First-principles data

PBE0-D3(BJ)//ωB97X-D3(BJ) predicts that dissociative ionization of gas-phase SiHCl$_2$I by electron impact to give SiCl$_2$I⁺ + H + 2e⁻ (remark: not checked against measurements) has an E$_{th}$ (thermochemical, 0 K) of 11.24 eV.

B2GP-PLYP-D3(BJ)//ωB97X-D3(BJ) gives the gas-phase dissociative electron attachment e⁻ + Cu(O2CH)2 → Cu(O2CH)⁻ (rearranged) + O2CH (remark: not checked against measurements) an E$_{th}$ (thermochemical, 0 K) of 1.91 eV.

PBE0-D3(BJ)//ωB97X-D3(BJ) predicts that the gas-phase dissociative electron attachment e⁻ + MoO2(OEt) → MoO(OEt)⁻ + O (remark: not checked against measurements) has an E$_{th}$ (thermochemical, 0 K) of 5.35 eV.

r²SCAN-D4//ωB97X-D3(BJ) gives the gas-phase dissociative ionization e⁻ + SiHMe → SiH⁺ + CH3 + 2 e⁻ (remark: not checked against measurements) an E$_{th}$ (thermochemical, 0 K) of 11.11 eV.

CCSD(T)//ωB97X-D3(BJ) gives the gas-phase ion-pair formation e⁻ + NiMe2 → NiMe⁺ + CH3⁻ + e⁻ (remark: not checked against measurements; a ground state's spin is unsure) an E$_{th}$ (thermochemical, 0 K) of 9.87 eV.

ωB97M-V//ωB97X-D3(BJ) predicts that the gas-phase dissociative electron attachment e⁻ + Mo(O)Et → MoEt⁻ + O (remark: not checked against measurements) has an E$_{th}$ (thermochemical, 0 K) of 5.46 eV.

CCSD(T)//ωB97X-D3(BJ) gives the gas-phase dissociative electron attachment e⁻ + Rh(PF3) → Rh⁻ + PF3 (remark: not checked against measurements; an atom's spin-orbit lowering may be too small) an E$_{th}$ (thermochemical, 0 K) of 1.10 eV.

PBE0-D3(BJ)//ωB97X-D3(BJ) gives the gas-phase dissociative ionization e⁻ + SbCl3(OH2) → SbCl2(OH2) + Cl⁺ + 2 e⁻ (remark: not checked against measurements) an E$_{th}$ (thermochemical, 0 K) of 16.40 eV.

PBE0-D3(BJ)//ωB97X-D3(BJ) predicts that electron ionization of gaseous GeH$_2$(NH$_2$)$_2$ with neutral loss of GeH$_2$(NH$_2$) to leave NH$_2$⁺ and 2 free electrons (remark: not checked against measurements) has an E$_{th}$ (thermochemical, 0 K) of 14.55 eV.

B2GP-PLYP-D3(BJ)//ωB97X-D3(BJ) predicts that the gas-phase dissociative electron attachment e⁻ + ReI4 → ReI3 + I⁻ (remark: not checked against measurements) has an E$_{th}$ (thermochemical, 0 K) of -0.37 eV.

CCSD(T)//ωB97X-D3(BJ) predicts that the gas-phase ion-pair formation e⁻ + SiH3(iBu) → SiH2(iBu)⁺ + H⁻ + e⁻ (remark: not checked against measurements) has an E$_{th}$ (thermochemical, 0 K) of 9.98 eV.

r²SCAN-D4//ωB97X-D3(BJ) gives the electron-induced loss of a singly charged fluorine cation from gas-phase AlH$_2$F leaving neutral AlH$_2$ and 2 free electrons (remark: not checked against measurements) an E$_{th}$ (thermochemical, 0 K) of 24.17 eV.

r²SCAN-D4//ωB97X-D3(BJ) predicts that the gas-phase dissociative electron attachment e⁻ + GaF3(NCMe) → GaF3⁻ + MeCN (NCMe: acetonitrile) (remark: not checked against measurements) has an E$_{th}$ (thermochemical, 0 K) of -0.74 eV.

ωB97M-V//ωB97X-D3(BJ) gives the gas-phase dissociative electron attachment e⁻ + tBuCOOH → (CH3)2CC(O)OH + CH3⁻ (parent molecule: pivalic acid) (remark: not checked against measurements) an E$_{th}$ (thermochemical, 0 K) of 3.25 eV.

PBE0-D3(BJ)//ωB97X-D3(BJ) predicts that the gas-phase dissociative electron attachment e⁻ + AlCl2 → AlCl⁻ + Cl (remark: not checked against measurements) has an E$_{th}$ (thermochemical, 0 K) of 2.84 eV.

PBE0-D3(BJ)//ωB97X-D3(BJ) gives F⁻ formation from gaseous CdF$_2$ by electron-induced ion-pair dissociation, leaving CdF⁺ (remark: not checked against measurements) an E$_{th}$ (thermochemical, 0 K) of 10.13 eV.

ωB97M-V//ωB97X-D3(BJ) predicts that the electron-impact fragmentation of SiF$_3$(SH) gas into the positive ion SiF$_3$⁺ and the negative ion SH⁻ (remark: not checked against measurements) has an E$_{th}$ (thermochemical, 0 K) of 10.94 eV.

CCSD(T)//ωB97X-D3(BJ) gives electron ionization of gaseous TiF$_2$(NH$_3$) with neutral loss of TiF$_2$ to leave NH$_3$⁺ and 2 free electrons (remark: not checked against measurements) an E$_{th}$ (thermochemical, 0 K) of 11.39 eV.

r²SCAN-D4//ωB97X-D3(BJ) predicts that the gas-phase dissociative ionization e⁻ + GaMe(O2CH) → GaMe + O2CH⁺ (rearranged) + 2 e⁻ (remark: not checked against measurements) has an E$_{th}$ (thermochemical, 0 K) of 10.93 eV.

CCSD(T)//ωB97X-D3(BJ) predicts that the O-loss channel forming POF⁻ in DEA to gaseous PO$_2$F (remark: not checked against measurements) has an E$_{th}$ (thermochemical, 0 K) of 3.98 eV.

ωB97M-V//ωB97X-D3(BJ) gives the gas-phase dipolar dissociation e⁻ + MnI(CO)$_4$ → MnI(CO)$_3$⁻ + CO⁺ + e⁻ (remark: not checked against measurements; the double hybrid and the other functionals disagree) an E$_{th}$ (thermochemical, 0 K) of 13.20 eV.

CCSD(T)//ωB97X-D3(BJ) gives the gas-phase DEA pathway from AlH$_2$(CF$_3$) to the fragment anion CF$_3$⁻ and its neutral counterpart AlH$_2$ (remark: not checked against measurements) an E$_{th}$ (thermochemical, 0 K) of 1.66 eV.

B2GP-PLYP-D3(BJ)//ωB97X-D3(BJ) gives the electron-induced loss of a singly charged sulfur cation from gas-phase SnS$_2$ leaving neutral SnS and 2 free electrons (remark: not checked against measurements) an E$_{th}$ (thermochemical, 0 K) of 12.56 eV.

PBE0-D3(BJ)//ωB97X-D3(BJ) predicts that the gas-phase dissociative electron attachment e⁻ + PO(OMe)2 → PO(OMe)⁻ + OCH3 (remark: not checked against measurements) has an E$_{th}$ (thermochemical, 0 K) of 1.50 eV.